Simulation summary

| formula | space group | system | method | remark | workfunction [eV] |
|---|---|---|---|---|---|
| BaAu2GaSi | P4/nmm | (100) surface, 9.1 Å film | r2SCAN+SOC | - | 3.61 |
| Y2Ta2C3 (001) | C2/m | 10.9 Å film | DFT (PBEsol) | - | 3.84 |
| In3AsSb2 (010) | C2/m | 8.9 Å film | DFT (r2SCAN) | - | 4.35 |
| NiAu2 | - | (001) film, about 13 Å thick | DFT (r2SCAN) | doubtful | 4.89 |
| Mg3Ir2PdIn3 | - | (10-10) film, about 13 Å thick (on the ordered crystal's own axes) | DFT (PBEsol) | - | 4.18 |
| Ag4SnSe5 (001) | I4/m | 10.9 Å film | hybrid DFT (HSE06) | - | 5.12 |
| Sc2HfB6 | P6/mmm | (10-10) surface, 9.4 Å film | HSE12 | - | 3.81 |
| Sc4Ga2O | - | (100)-oriented film, about 8 Å thick (on the ordered crystal's own axes), with Lu for the outermost Sc | DFT (PBEsol) | - | 3.27 |
| ordered Ta0.1Nb0.9 (101) | P4/mmm | 6.4 Å film | AM05 | - | 3.10 |
| PtCu5Zn6 (001) | Immm | 17.2 Å film | SG4 | - | 4.44 |
| TiNiAl2 (110) | P4/mmm | 10.0 Å film | DFT-LDA | - | 4.59 |
| CoCu2Al2 (110) | I4mm | 6.3 Å film | r2SCAN+rVV10 | - | 4.81 |
| Ti3C2O (010) | C2/m | 9.1 Å film | HISS | - | 3.01 |
| ordered Zr0.5Ti0.5S2 | - | point defect Nb_Zr in a sheet, 1 in 6 | hybrid DFT (HSE06) | - | 5.71 |
| TiCoPtGa (100) | I-4m2 | 3.9 Å film | DFT (r2SCAN) | - | 4.32 |
| Np2Se5 (001) | P4_2/nmc | 10.3 Å film | DFT (r2SCAN) | - | 4.72 |